{"formula": "adatom of S on free-standing monolayer MoS2 (2H) under 2% biaxial compression", "xc": "rev-vdW-DF2", "remark": "not checked against measurements", "binding energy of the free neutral atom to the sheet (positive if bound) [eV]": 2.10}
{"formula": "ring-opening step cyclo[C(C)CCHCHCH]* -> CCHCHCHCC* on the Rh(111) surface", "xc": "harmonic transition-state theory on RPBE//rev-vdW-DF2", "200 °C forward rate constant, log10(k/s⁻¹)": 7.9, "300 °C forward rate constant, log10(k/s⁻¹)": 9.0, "400 °C forward rate constant, log10(k/s⁻¹)": 9.7, "log10(k_rev/s⁻¹) at 300 °C": 3.0}
{"formula": "rhombohedral AlF₃", "case": "point defect Cr_{Al}", "xc": "r²SCAN with HSE06 band edges", "remark": "less sure for a partly filled d or f shell; an unsure finite-size correction; the carriers may be the host's own; a charge may not be stable; the host's gap may be too narrow; this method missed its lab check", "(+2/+1) double donor level above the valence band [eV]": 0.56, "(+2/+1) double donor level below the conduction band [eV]": 9.96}
{"formula": "elementary step CCCC* → CCC* + C* on the Ni termination of δ-Ni₂Si(100) in the b < a < c cell setting", "xc": "RPBE//rev-vdW-DF2", "intrinsic activation energy of the surface step, from the adsorbed reactant [eV]": 2.06}
{"formula": "an isolated pair of neutral Lu and Tl atoms", "case": "lowest electronic state found, head-on collision, by centre-of-mass energy", "xc": "scalar-relativistic CCSD(T)", "remark": "not checked against measurements", "r_min at 300 eV [Å]": 1.014}
{"formula": "(112) Al₃Sc surface", "case": "L12 structure, unreconstructed, vicinal to (111), second lowest-energy edge termination in PBEsol at midway chemical potentials, whose least coordinated atom is Al with 7 neighbours, with 0.33 fewer Sc atoms per period than the crystal and its terraces would have", "xc": "DFT (PBEsol)", "remark": "not checked against measurements", "surface energy (chemical potentials midway between the pure elements' limits) [J m⁻²]": 1.68}
{"formula": "wurtzite CdS", "case": "point defect Y_{Cd}, atoms exchanged with reservoirs of the pure elements", "xc": "r²SCAN+rVV10 with HSE06 band edges", "remark": "not checked against measurements", "E_form (EF at midgap) [eV]": -3.43, "most stable charge state with the Fermi level at midgap [e]": 1}
{"formula": "AlN(101̄0) slab with each top Al terminated by a single NH₂ and each top N by a single H", "case": "Al atom (in CH3Al; bonded to C, and to 3 N of the surface) of the adsorbed product of the step N-H* + N-AlMe2* → (N)2AlMe* + CH4 (earlier: AlMe3 monomer binds at N-H and loses Me as CH4), surface coverage 1.08 nm⁻²", "xc": "HSE06 ΔSCF on r²SCAN+rVV10 geometries", "remark": "not checked against measurements; the product may have lower forms", "Al 2p3/2 binding energy shift relative to Al bonded to 3 C in gas-phase trimethylaluminum [eV]": -1.79}
{"formula": "bare Co(0001)", "case": "MoCl5 adsorbed on a full inhibitor layer of acetylacetone (enol) (bound by Hacac → C5H7O2* + ½ H2; 2.7 per nm²), 1.47 nm² cell", "xc": "r²SCAN+rVV10", "remark": "the adsorbed precursor is ionized, so this holds only at about one per cell; the inhibitors move aside, over an unknown barrier", "nearest-neighbour distance from the molecule's Cl to inhibitor H [Å]": 2.50, "height of the precursor's Mo relative to the undisturbed layer's topmost non-H atom [Å]": 3.1, "adsorbate net charge from Bader analysis [e]": -0.88}
{"formula": "tetragonal (P42/nmc) ZrO2 with Gd on 6.25% of the cation sites and compensating vacancies on 1.56% of the O sites", "case": "clamped to the polar phase's (001) plane at +3% biaxial strain, in its own lowest orientation, one quasi-random Zr30Gd2O63 cell", "xc": "r²SCAN+rVV10", "remark": "this method missed its lab check; the tetragonal cell is distorted, and is tetragonal only on average", "mean static dielectric constant at fixed strain": 30.5, "clamped out-of-plane static dielectric constant with the c axis lying in the film plane": 30.3, "lowest principal static κ at fixed strain": 18.6, "middle principal static relative permittivity at fixed strain": 29.8, "largest principal static relative permittivity ε^S": 42.9}
{"formula": "Si₂N₂O film on the Si(001) substrate", "case": "O atom (bonded to 2 Si at 1.60 to 1.62 Å with an angle of 116°; 2.6 Å from the defect's centre; 4.1 Å into the amorphous Si2N2O from the interface) at a Si dangling bond (backed by two N and one O) with added OH (charge 0; 3.9 Å into the amorphous Si2N2O from the interface) in a stack", "xc": "r²SCAN ΔSCF on HSE06 geometries", "remark": "atoms' shifts narrowly missed their lab check; one small model of the interface", "O 1s core-level shift with respect to the mean binding energy in the interior of a-Si₂N₂O without the defect [eV]": 0.73}
{"formula": "Al₃Nb", "sg": "I4/mmm, No. 139", "case": "point defect Vac_{Nb}, Al3Ti-type structure", "xc": "r²SCAN + dilute-defect thermodynamics with r²SCAN vibrations", "remark": "this method missed its lab check on diffusion in compounds", "log10 ceq (per lattice site) at 400 °C, stoichiometric composition": -13.4, "log10 ceq (per lattice site) at 400 °C, Al-rich by 0.2 at.%": -2.6, "log10 ceq (per lattice site) at 400 °C, Nb-rich by 0.2 at.%": -21.5}
{"formula": "Cu₂O(100) with a bridging OH density of 5.6 nm⁻², as a model of the native oxide on Cu", "case": "reaction [C4H9S]* + Ru(EtCp)2 → EtCp* + [C4H9S]Ru(EtCp) (Ru(EtCp)2 = bis(ethylcyclopentadienyl)ruthenium) at a full inhibitor layer of butanethiol (bound by BuSH + OH* → C4H9S* + H2O; 5.6 per nm²), less one molecule per cell,, cell footprint 1.43 nm², gas pressure set to 10 Pa", "xc": "transition-state theory on optB88-vdW//r²SCAN+rVV10", "remark": "not checked against measurements; a structure isn't fully relaxed; a surface atom is drawn up, over an unknown barrier; from a constrained structure, not a true saddle; with estimated vibrations", "Arrhenius activation energy for reaction from the adsorbed state (250 °C) [eV]": 5.05, "log10 of the rate constant from the adsorbed state in s⁻¹ at 250 °C": -34.6, "log10 of the reaction probability per impingement at T = 250 °C": -44.8}
{"formula": "reaction Co(tmeda)Cl* → CoCl* + tmeda* on Al/Co-terminated CoAl(110)", "case": "tmeda: tetramethylethylenediamine", "xc": "harmonic transition-state theory on rev-vdW-DF2", "remark": "this method missed its lab check on barriers; the program warned about an electronic state; only an estimate, as no saddle converged", "log10 of the reverse rate constant in s⁻¹ at 300 °C, per site at unit coverages": 8.7}
{"formula": "In-Ga-Zn oxide (amorphous, 5:1:6 metal atomic ratio)", "case": "O atom (bonded to 2 In and 2 Zn at 1.98 to 2.38 Å), melt-quench model no. 1, without defects", "xc": "r2SCAN meta-GGA", "remark": "such values missed their lab check; a learned potential made the glass; the sign means little, as η is near 1", "C_Q (e²qQ/h) of ¹⁷O [MHz]": 4.42, "asymmetry parameter of the nuclear quadrupole interaction": 0.96}
{"formula": "β-Si₃N₄ (0001) surface with NH₂ and NH densities of 6.0 and 6.0 nm⁻², respectively", "case": "reaction N-SiCl3* + NH3 → N-SiCl2(NH2)* + HCl (co-reactant's ligand exchange; following N-H* + SiCl4 → N-SiCl3* + HCl; the grafted Si is bonded to one NH of the surface), 1.50 nm² simulation cell", "xc": "transition-state theory on r²SCAN+rVV10", "remark": "this method missed its lab check on barriers; the products lie above the transition state", "base-10 logarithm of the rate constant (s⁻¹) at 300 °C, with the adsorbed state as the initial state": 9.7, "base-10 logarithm of the rate constant (s⁻¹) at 400 °C, with the adsorbed state as the initial state": 10.2}
{"formula": "ordered Ge₀.₂₅Si₀.₇₅", "sg": "P4̄m2, No. 115", "case": "point defect Sn_{Ge}, ordered alloy", "xc": "DD-RSH-CAM", "remark": "this method missed its lab check", "stable dopant charge state q (the only one) [e]": 0.00}
{"formula": "gaseous MoCl4(NEtMe)⁺", "case": "singlet, cation of: tetrachloro(ethylmethylamido)molybdenum", "xc": "ωB97X-D3(BJ)", "remark": "the ion is at best metastable", "smallest molybdenum–chlorine internuclear separation (central atom to ligand) [Å]": 2.200, "longest center-to-ligand Mo–Cl distance [Å]": 2.274, "d(Mo–N) [Å]": 1.806, "narrowest Cl–Mo–Cl angle [deg]": 87, "max. bond angle Cl-Mo-Cl [deg]": 175, "minimum Cl-Mo-N angle [deg]": 92}
{"formula": "amorphous AlOF", "case": "reaction AlBr2* + F* + HBr(g) → AlBr3* + HF(g) at a top Al atom (originally bonded to 4 F and 2 O), in a rebuilt form of the surface, 1.39 nm² cell", "xc": "ωB97M-V//r²SCAN+rVV10", "remark": "not checked against measurements; a state may be metastable; one site of one small amorphous model", "ΔE_rxn for the ligand-uptake step [eV]": 0.92}
{"formula": "CH₃NH* → CH₂NH* + H* on Ru/Si-terminated RuSi(110) with the CsCl structure", "xc": "harmonic transition-state theory on optB88-vdW//rev-vdW-DF2", "remark": "the same calculation in rev-vdW-DF2 missed its lab check on barriers", "200 °C forward rate constant, log10(k/s⁻¹)": 2.5, "300 °C forward rate constant, log10(k/s⁻¹)": 4.3, "400 °C forward rate constant, log10(k/s⁻¹)": 5.5, "log10 of the reverse rate constant in s⁻¹ at 300 °C, per site at unit coverages": 7.8}
{"formula": "wurtzite Zn0.67Mg0.33O with Zr on 4.17% of the cation sites and compensating vacancies on 4.17% of the cation sites", "case": "stress-free, one quasi-random Zn28Mg16Zr2O48 cell", "xc": "r2SCAN meta-GGA", "remark": "not checked against measurements", "lattice parameter a [Å]": 3.296, "lattice constant c [Å]": 5.029}
{"formula": "adsorbed Ru(C₂H₅)Cl(CO)₃ on Al-terminated RuAl(100)", "xc": "rev-vdW-DF2", "remark": "some starts fell apart, so it may be short-lived", "net Bader charge of the adsorbate [e]": -2.13, "ΔΦ_ads at an area of 1.61 nm² per adsorbate [eV]": 0.91, "top harmonic vibrational frequency of the adsorbed species [1/cm]": 3032}
{"formula": "the gas-phase dissociative electron attachment e⁻ + Al(iPr)Cl → AlCl + iPr⁻", "xc": "PBE0-D3(BJ)//ωB97X-D3(BJ)", "remark": "not checked against measurements", "thermodynamic threshold energy at 0 K [eV]": 1.53}
{"formula": "amorphous SiO₂ film on amorphous InGaZnO₄", "case": "Si atom (bonded to 4 O at 1.60 to 1.65 Å; 2.3 Å from the defect's centre; 0.3 Å into the amorphous InGaZnO4 from the interface) at interstitial H (charge +1; 1.8 Å into the amorphous SiO2 from the interface) in a stack", "xc": "PBEsol ΔSCF on HSE06 geometries", "remark": "atoms' shifts narrowly missed their lab check; one small model of the interface; includes a wider rearrangement of the stack; the frozen core made Si's shifts 12% too large in test molecules; includes this model's interface dipole", "Si 2p core-level shift with respect to the mean binding energy in the interior of a-SiO₂ without the defect [eV]": -0.41, "initial-state contribution to the Si 2p core-level shift relative to the mean line position inside defect-free amorphous SiO₂ [eV]": 0.10, "core-hole relaxation contribution to the Si 2p chemical shift vs. the defect-free a-SiO₂ interior average [eV]": -0.51}
{"formula": "L10 CuAu", "sg": "P4/mmm, No. 123", "case": "single-crystalline, (001) top surface, in-plane current with I ⟂ [100], specularity parameter p = 0 at all surfaces", "xc": "RPBE + a Boltzmann size-effect model", "remark": "not checked against measurements; its bulk resistivity comes from a calculation that missed its lab check; the lattice has imaginary phonons at 295 K in one or more functionals", "resistivity of a 5 nm wide square wire at 295 K [uOhm cm]": 17.2, "resistivity of a 10 nm wide square wire at 295 K [uOhm cm]": 10.8, "resistivity of a 20 nm wide square wire at 295 K [uOhm cm]": 7.30}
{"formula": "transition state for the gas-phase abstraction reaction RhH(CO)₄ + CH₃ → Rh(CO)₄ + CH₄", "case": "along the doublet reaction coordinate", "xc": "ωB97X-D3(BJ)", "magnitude of the imaginary vibrational frequency [1/cm]": 123, "Hirshfeld partial charge summed over the first reactant's atoms [e]": -0.03, "net spin population on the first reactant fragment": 0.14}
{"formula": "c-In₂O₃", "case": "point defect Co_{In}, charge +1, spin 1/2, on the In site with 6 O at a mean 2.18 Å, about S6 symmetry, nucleus: In with 6 O at 2.11 to 2.22 Å, 3.82 Å from the atom with the most spin, mean of 6 alike", "xc": "PBEsol on HSE06 geometries", "quadrupolar coupling constant CQ of ¹¹⁵In [MHz]": -139, "site spin magnetisation (Voronoi-cell integration) [electrons]": 0.001}
{"formula": "Pt(MeCp)Me3 adsorbed on bare Si0.5Ge0.5(100), with buckled dimers (p(2×2))", "case": "coverage 0.82 per nm², reacted: split into PtC8H13 (on Ge and Si) and CH3 (on Si), 4 Pt-C bonds opened", "xc": "rev-vdW-DF2//r²SCAN+rVV10", "remark": "the same calculation in r2SCAN+rVV10 missed its lab check; one random arrangement of the alloy; other products may be lower", "reaction energy for chemisorption from the gas, with reaction at the surface (negative = exothermic) [eV]": -2.48}
{"formula": "amorphous Al₂O₃ with 7.2 OH/nm²", "case": "reaction ethanedithiol → C2H5S2* + H* (by S-H scission; ethanedithiol = 1,2-ethanedithiol), cell footprint 1.11 nm², gas pressure set to 10 Pa", "xc": "transition-state theory on optB88-vdW//r²SCAN+rVV10", "remark": "r2SCAN+rVV10 missed its lab check on sticking probabilities; one patch of a glass that a learned potential made; the slab has a lower form; with estimated vibrations", "log10 of the rate constant from the adsorbed state in s⁻¹ at 250 °C": 4.9}
{"formula": "H_i in a-In-Ga-Zn-O (In:Ga:Zn = 1:2:1)", "case": "+1 charge state, OH with O bonded to Zn×2 (2.02/2.19 Å) and In (2.21 Å), d(H···O) = 1.95 Å to the next O", "xc": "r2SCAN meta-GGA", "remark": "a learned potential made the glass; this method's wavenumbers just missed their lab check", "ν_O-H (harmonic) [1/cm]": 3482, "length of the O–H bond [Å]": 0.978, "q_Bader(H) [e]": 0.60}
{"formula": "the gas-phase reaction Zn(OtBu)2 + NH3 → Zn(NH2)(OtBu) + tBuOH", "xc": "r²SCAN-D4//PBE0-D3(BJ)", "remark": "not checked against measurements; the saddle lies below the separated products; the reactants first form a complex; the barrier from the reactants' complex may be much higher", "HTS − ΣH(separated reactants) at 298 K, one step [kJ mol⁻¹]": -9.5}
{"formula": "Sc_Al at the Al₃Sc(111)//Ti(0001) CSL interface", "case": "substituting for Al 3.6 Å from the interface plane, one antisite atom per 0.87 nm², matched at 1:4 surface cells, rotated by 0°, Ti strained by -1.6% and -1.6%", "xc": "r2SCAN meta-GGA", "remark": "not checked against measurements; an idealized interface, with no sites tried inside the Ti", "impurity segregation energy with respect to a substitutional lattice site in bulk Al₃Sc (negative if bound) [eV]": -0.14}